Calculated properties

Zr at the Σ19 (116)[1-10] symmetric tilt grain boundary in bcc Mo (segregation site: most open Mo, boundary area per solute atom = 0.61 nm²) was studied in r²SCAN (remark: this method missed its lab check), where its segregation energy from a substitutional site in bulk Mo (negative if bound) equals -1.38 eV.